Calculations on WRuIrCo in Pmmm (+1.5% uniaxial strain along [100], other dimensions held) with MACE-MPA-0 (machine-learned potential) yield a lowest optical-branch frequency at the BZ center (negative for an imaginary mode) of 108.6 1/cm.
Calculations on PbBi5 in P-62m (under 6 GPa) with r²SCAN yield a mean atomic volume of 28.5 A^3/atom.
With GFN1-xTB (tight binding), we obtain for CSi7 in P-4m2 a mean atomic volume of 18.8 A^3/atom.
Calculations on Ti3Mo3C2N4 in P-3m1 with GGA-PBE (remark: doubtful: it includes the strain energy of another functional's geometry) yield a heat of formation of -0.59 eV atom⁻¹.
Calculations on YScGa2O6 in P-3m1 with SevenNet-0 (machine-learned potential) yield a lowest optical-branch frequency at the BZ center (negative for an imaginary mode) of 104.0 1/cm.
With SCAN, we obtain for 4H-ZnS (remark: doubtful: it includes the strain energy of another functional's geometry) a heat of formation of -0.95 eV atom⁻¹. In experiments on ZnS (F-43m), the formation enthalpy is -205.98 kJ/mol (298 K, more stable of two crystalline forms).
Calculations on WPt in P4/mmm (-4.5% uniaxial strain along [110]) with r²SCAN (remark: without LO-TO splitting) yield a highest optical phonon frequency at Γ of 169 1/cm.
Calculations on ordered Ba0.5Ca0.5F2 in R-3m ((0001) plane strained biaxially by +2%) with GGA-PBE yield a relative change in the (0001) interplanar spacing of -1.710 %.